First-principles data

With PET-OMAD-S (machine-learned potential), we obtain for L12 Pd₃Au a Debye temperature from elastic constants of 228.7 K.

With PBEsol, we obtain for TaVTe₄Se₄ (P2, #3) (remark: doubtful: it includes the strain energy of another functional's geometry) an E_f of -0.4 eV atom⁻¹.

Calculations on a neutral Te vacancy (next to 4 Cd) in Cd4MnTe5 (I-4) (30-atom cell, from the pure elements) with PBEsol yield a ΔEf of 2.5 eV.

Calculations on an atomically thin sheet of InGaSSe with HSE06 (remark: doubtful) yield an E_vac − E_CBM of 3.9 eV.

Calculations on the (11-20) surface of Pb2SSe (R-3m) (6.5 Å film) with MS2 (remark: doubtful: it includes the strain energy of another functional's geometry) yield an E_surf of 0.6 J m⁻².

Calculations on the (10-10) surface of wurtzite SiGe (P63mc) (13.5 Å film, hydrogen-capped) with HSE06@PBE yield an E_vac − E_VBM of 4.7 eV.

Calculations on Sn₂GeSeTe₂ (P3m1, #156) with PET-OMat-S (machine-learned potential) yield an incompressibility of 29 GPa.

With LDA, we obtain for SrFe2As2 (I4/mmm) (remark: doubtful) an electronic DOS in a window of about ±0.2 eV centered on the Fermi energy of 0.614 states/eV per atom.

With r²SCAN, we obtain for a substitutional Pb impurity at the Ta site (site 2 of 2) in Ta₃NbC₄ (Cmmm, #65) (1/12 substitution) a cell length a of 6.383 Å, a unit-cell parameter b of 9.008 Å, a c-axis length of 3.180 Å, an average distance from the dopant site to its 6 nearest neighbors of 2.337 Å and a volume change per atom of 2.564 %.

With HSE06, we obtain for a neutral O vacancy (site 3 of 4) in Fe2TeSO8F2 (C2) (28-atom cell) a calculated largest spacing between adjacent energy levels near the Fermi level of 2.525 eV, a calculated occupied-unoccupied gap of 2.525 eV, a total spin moment ms of the cell of 0.000 μB and a largest on-site spin moment of 4.050 μB.

With PBEsol, we obtain for spinel CdRh₂O₄ (remark: doubtful) a one-third of the trace of the high-frequency dielectric tensor of 9.808 and a long-wavelength index of refraction (isotropic average) of 3.132.

Calculations on GaAlBi₂ (P4̄m2, #115) with PBEsol yield a volume per atom of 32 A^3/atom.

With PBEsol, we obtain for a neutral missing N atom (site 3 of 4) in Ge₂SiN₄ (Cc, #9) (cell size N_atoms = 28) (remark: doubtful) a total spin moment ms of the cell of 1 μB.

Calculations on a (110) thin film of TaC (thickness ~8 Å, Nb replacing the outermost Ta atoms) with PBE yield an electronic DOS in a window of about ±0.2 eV centered on the Fermi energy of 0.362 states/eV per atom.

With PBE, we obtain for HfTiN (Cmmm, #65) an electronic DOS in a window of about ±0.4 eV centered on the Fermi energy of 0.488 states/eV per atom.

Calculations on a PdAuSn₈(100) slab (C222, #21) (9.9 Å thick layer) with LDA yield a vacuum work function of 4.4 eV.

Calculations on a neutral missing Co atom (site 1 of 2) in RuCoNi₂Ge₄ (Pm, #6) (cell size N_atoms = 32) with r²SCAN yield an electronic DOS in a window of about ±0.4 eV centered on the Fermi energy of 0.330 states/eV per atom.

With PBE, we obtain for In₄AlGaAs₃Sb₃ (Cm, #8) an Al–neighbour distance averaged over the 4 closest atoms of 2.597 Å and a Ga–neighbour distance averaged over the 4 closest atoms of 2.635 Å.

With PBEsol, we obtain for a L10 NiFe(110) slab (P4/mmm, #123) (5.3 Å thick layer) (remark: doubtful: it includes the strain energy of another functional's geometry) an E_surf of 3.0 J m⁻².

Calculations on InGaAsBi (R3m, #160) with HSE06+D4 yield a calculated bandgap of 0.0 eV.

With MACE-MPA-0 (machine-learned potential), we obtain for neutral Ta on the Mo site (site 1 of 2) in TaWMo₂S₈ (Pmm2, #25) (24-atom simulation cell, with respect to the elemental phases) (remark: doubtful: it includes the strain energy of another functional's geometry) a ΔEf of -0.4 eV.

With PBE, we obtain for MgCoO₂ (Pmn2₁, #31) (remark: not the ground state) a cell length a of 3.281 Å, a unit-cell parameter b of 5.665 Å, a c-axis length of 5.192 Å, a mass density of 3.966 g/cc, a mean NN distance of 1.982 Å and a min. internuclear distance of 1.979 Å.

With PBE+D3, we obtain for the (100) surface of PbSi2C3 (Imm2) (6.5 Å film) an E_vac − E_CBM of 4.7 eV.

With PBEsol, we obtain for neutral Pt on the Ni site (site 2 of 2) in PtNiCuAl₃ (I4/mmm, #139) (cell size N_atoms = 24) an electronic DOS in a window of about ±0.4 eV centered on the Fermi energy of 0.267 states/eV per atom.